Computed values

formula  space group  theory  result
H8 Li3 Re1  I-42m, tetragonal  r2SCAN shifted to the HSE06 gap  refractive index at long wavelengths 2.01; electronic permittivity 4.02; refractive index at 589 nm 2.05; birefringence at long wavelengths 0.035; birefringence at 589 nm 0.035; Abbe number 32
Ge2 Mn1 O6 Zn1  C2/c, monoclinic  r2SCAN+U shifted to the HSE06 gap  refractive index at long wavelengths 1.81; electronic permittivity 3.28; refractive index at 589 nm 1.84; birefringence at long wavelengths 0.034; birefringence at 589 nm 0.034; onset of direct absorption at 1 per μm 3.97 eV
(NH3OH)C3H2O2N9  P1, triclinic  r2SCAN+rVV10 shifted to the HSE06 gap  refractive index at long wavelengths 1.95; electronic permittivity 3.80; refractive index at 589 nm 2.14; birefringence at long wavelengths 0.825; birefringence at 589 nm 1.137; onset of direct absorption at 1 per μm 2.43 eV
CePH  P63/mmc  r2SCAN shifted to the HSE06 gap  refractive index at long wavelengths 4.49; electronic permittivity 20.2; refractive index at 589 nm 3.02; birefringence at long wavelengths 0.631; birefringence at 589 nm 0.069; onset of direct absorption at 1 per μm 0.88 eV
TlPb2LaBr8  P2/m  r2SCAN shifted to the HSE06 gap + SOC  refractive index at long wavelengths 2.08; electronic permittivity 4.33; refractive index at 589 nm 2.19; birefringence at long wavelengths 0.058; birefringence at 589 nm 0.057; Abbe number 12
RbKNa2Se2  P4mm  r2SCAN+rVV10 shifted to the HSE06 gap  refractive index at long wavelengths 1.93; electronic permittivity 3.71; refractive index at 589 nm 2.02; birefringence at long wavelengths 0.027; birefringence at 589 nm 0.031; Abbe number 12
Cs2 P2 Ti1  Ibam, orthorhombic  r2SCAN+rVV10 shifted to the HSE06 gap  refractive index at long wavelengths 2.72; electronic permittivity 7.40; refractive index at 589 nm 2.62; birefringence at long wavelengths 1.041; birefringence at 589 nm 0.993; onset of direct absorption at 1 per μm 0.99 eV
Cr1 O6 Rb1 Te1  P312, trigonal  r2SCAN shifted to the HSE06 gap  refractive index at long wavelengths 1.98; electronic permittivity 3.94; refractive index at 589 nm 2.09; birefringence at long wavelengths 0.156; birefringence at 589 nm 0.219; onset of direct absorption at 1 per μm 2.68 eV
F6 Mg1 Na2 Pb1  R3, rhombohedral  r2SCAN shifted to the HSE06 gap  refractive index at long wavelengths 1.53; electronic permittivity 2.33; refractive index at 589 nm 1.54; birefringence at long wavelengths 0.005; birefringence at 589 nm 0.004; Abbe number 44
Ag1 Cl4 Rh1  C2/m, monoclinic  r2SCAN+rVV10 shifted to the HSE06 gap  refractive index at long wavelengths 2.23; electronic permittivity 4.99; refractive index at 589 nm 2.45; birefringence at long wavelengths 0.065; birefringence at 589 nm 0.257; onset of direct absorption at 1 per μm 2.30 eV
SrSe2  Pnma  r2SCAN+rVV10 shifted to the HSE06 gap  refractive index at long wavelengths 3.80; electronic permittivity 14.4; refractive index at 589 nm 4.93; birefringence at long wavelengths 1.520; birefringence at 589 nm 3.978; onset of direct absorption at 1 per μm 1.15 eV
Ag1 Ce2 Cs3 S6  C2/m, monoclinic  r2SCAN+rVV10 shifted to the HSE06 gap  refractive index at long wavelengths 2.41; electronic permittivity 5.83; refractive index at 589 nm 3.16; birefringence at long wavelengths 0.260; birefringence at 589 nm 1.162; onset of direct absorption at 1 per μm 1.89 eV
C13H8Br2ClN3O2  P-1, triclinic  r2SCAN+rVV10 shifted to the HSE06 gap  refractive index at long wavelengths 1.92; electronic permittivity 3.68; refractive index at 589 nm 2.02; birefringence at long wavelengths 0.620; birefringence at 589 nm 0.768; Abbe number 9.9
F9 K3 Li2 Pd1  P-3m1, trigonal  r2SCAN shifted to the HSE06 gap  refractive index at long wavelengths 1.58; electronic permittivity 2.49; refractive index at 589 nm 1.61; birefringence at long wavelengths 0.026; birefringence at 589 nm 0.035; Abbe number 25
Na4Au2BiSb  Amm2  r2SCAN shifted to the HSE06 gap + SOC  refractive index at long wavelengths 4.22; electronic permittivity 17.8; refractive index at 589 nm 3.23; birefringence at long wavelengths 2.247; birefringence at 589 nm 1.497; onset of direct absorption at 1 per μm 0.56 eV
half-Heusler TaCoSn  -  r2SCAN shifted to the HSE06 gap  refractive index at long wavelengths 4.32; electronic permittivity 18.7; refractive index at 589 nm 6.06; onset of direct absorption at 1 per μm 1.97 eV; computed onset above band gap 0.45 eV; onset of direct absorption at 10 per μm 2.14 eV
Ag1 In1 Mg1 Se3  Cm, monoclinic  r2SCAN+rVV10 shifted to the HSE06 gap  refractive index at long wavelengths 2.47; electronic permittivity 6.12; refractive index at 589 nm 2.71; birefringence at long wavelengths 0.035; birefringence at 589 nm 0.171; onset of direct absorption at 1 per μm 1.39 eV
Cl1 Gd1 Se1  Pmmn, orthorhombic  r2SCAN+rVV10 shifted to the HSE06 gap  refractive index at long wavelengths 2.20; electronic permittivity 4.85; refractive index at 589 nm 2.32; birefringence at long wavelengths 0.248; birefringence at 589 nm 0.328; Abbe number 13
Ca1 Na2 Se4 Zr1  P2/m, monoclinic  r2SCAN+rVV10 shifted to the HSE06 gap  refractive index at long wavelengths 2.55; electronic permittivity 6.48; refractive index at 589 nm 2.82; birefringence at long wavelengths 0.235; birefringence at 589 nm 0.373; onset of direct absorption at 1 per μm 1.62 eV
Ba2 O6 Ru1 Sc1  Fm-3m, cubic  r2SCAN shifted to the HSE06 gap  refractive index at long wavelengths 2.36; electronic permittivity 5.59; refractive index at 589 nm 2.57; onset of direct absorption at 1 per μm 2.77 eV; computed onset above band gap 0.77 eV; onset of direct absorption at 10 per μm 2.85 eV
C24H20Cl2O2  P-1, triclinic  r2SCAN+rVV10 shifted to the HSE06 gap  refractive index at long wavelengths 1.82; electronic permittivity 3.32; refractive index at 589 nm 1.88; birefringence at long wavelengths 0.284; birefringence at 589 nm 0.341; Abbe number 18
LiBiTi2O6  R3  r2SCAN shifted to the HSE06 gap + SOC  refractive index at long wavelengths 2.39; electronic permittivity 5.71; refractive index at 589 nm 2.50; birefringence at long wavelengths 0.153; birefringence at 589 nm 0.177; Abbe number 17
Li2Dy2HfS6  C2/m  r2SCAN shifted to the HSE06 gap  refractive index at long wavelengths 2.40; electronic permittivity 5.76; refractive index at 589 nm 2.55; birefringence at long wavelengths 0.171; birefringence at 589 nm 0.217; Abbe number 12
Bi3 Br7 O1  P3m1, trigonal  r2SCAN shifted to the HSE06 gap + SOC  refractive index at long wavelengths 2.41; electronic permittivity 5.82; refractive index at 589 nm 2.70; birefringence at long wavelengths 0.108; birefringence at 589 nm 0.174; onset of direct absorption at 1 per μm 2.47 eV
Ga1 Li1 N2 Sr1  C2/m, monoclinic  r2SCAN shifted to the HSE06 gap  refractive index at long wavelengths 2.28; electronic permittivity 5.18; refractive index at 589 nm 2.38; birefringence at long wavelengths 0.021; birefringence at 589 nm 0.022; Abbe number 16
Tl2CuMnCl6  I4/m  r2SCAN+U shifted to the HSE06 gap  refractive index at long wavelengths 2.23; electronic permittivity 4.96; refractive index at 589 nm 2.79; birefringence at long wavelengths 0.312; birefringence at 589 nm 0.784; onset of direct absorption at 1 per μm 1.81 eV
Ir1 La2 O7 Rb2  R-3c, rhombohedral  r2SCAN shifted to the HSE06 gap  refractive index at long wavelengths 2.20; electronic permittivity 4.86; refractive index at 589 nm 2.46; birefringence at long wavelengths 0.099; birefringence at 589 nm 0.238; onset of direct absorption at 1 per μm 2.30 eV
Na3Bi2ScO6  C2/m  r2SCAN shifted to the HSE06 gap + SOC  refractive index at long wavelengths 2.25; electronic permittivity 5.07; refractive index at 589 nm 2.39; birefringence at long wavelengths 0.217; birefringence at 589 nm 0.246; onset of direct absorption at 1 per μm 3.06 eV
Zr6AsCl15  Im-3m  r2SCAN shifted to the HSE06 gap  refractive index at long wavelengths 2.72; electronic permittivity 7.37; refractive index at 589 nm 4.18; onset of direct absorption at 1 per μm 1.88 eV; computed onset above band gap 0.01 eV; onset of direct absorption at 10 per μm 1.92 eV
YCr4Cm3O12  Pm  r2SCAN+U shifted to the HSE06 gap  refractive index at long wavelengths 2.19; electronic permittivity 4.80; refractive index at 589 nm 2.24; birefringence at long wavelengths 0.024; birefringence at 589 nm 0.026; Abbe number 34
O7 P2 V2  C2/m, monoclinic  r2SCAN+U shifted to the HSE06 gap  refractive index at long wavelengths 1.74; electronic permittivity 3.02; refractive index at 589 nm 1.76; birefringence at long wavelengths 0.026; birefringence at 589 nm 0.028; Abbe number 56
Pa1 Pu2 Rb2 S6  C2/m, monoclinic  r2SCAN+rVV10 shifted to the HSE06 gap  refractive index at long wavelengths 2.14; electronic permittivity 4.60; refractive index at 589 nm 2.38; birefringence at long wavelengths 0.318; birefringence at 589 nm 1.062; onset of direct absorption at 1 per μm 2.08 eV